ZnSiN2 [I-42d], +3% biaxial strain in the (110) plane, other dimensions held by HSE06 → calculated energy band gap 4.22 eV
monoclinic VAl [P2₁/m, no. 11] by r2SCAN → mean atomic volume 14.1 Å3/atom
tetragonal Ti₄V [I4/m, no. 87] by r2SCAN+rVV10 → mean atomic volume 16.3 Å3/atom
rhombohedral CdInSbTe [R3m, no. 160] by SCAN (remark: doubtful: it includes the strain energy of another functional's geometry) → enthalpy of formation -0.32 eV atom⁻¹
pyrochlore Cd₂Nb₂O₇ by r2SCAN → ρ 6.192 g/cm³, average nearest-neighbor distance ⟨dNN⟩ 2.045 Å, lattice parameter along the a axis 10.39 Å, Nb-site bond length averaged over the 6 nearest neighbours 1.969 Å; vs observed: density = 6.2 g/cm³ (cubic), a = 10.372 Å (cubic, 298 K)
Na2MgZnAs2 [P-4m2] by PBEsol → conduction-band effective mass 0.07 m₀
rhombohedral Zn₂ScAl₃O₈ [R-3m, no. 166] by PBEsol → c13 107.7 GPa, c33 375.0 GPa, c44 82.17 GPa, νH 0.284, longitudinal wave velocity of the polycrystalline aggregate 8.263 km/s, isotropic aggregate VS 4.539 km/s
rhombohedral ordered In₀.₅Al₀.₅N [R3m, no. 160], (10-10) in-plane biaxial strain of +0.8% by WC → calculated energy band gap 0.65 eV; vs observed: In0.5Al0.5N (alloy, wurtzite, P63mc): optical gap = 2.56 eV (film, sputtered on sapphire, degenerate n-type 10^20-10^21 cm-3, Burstein-Moss shifted)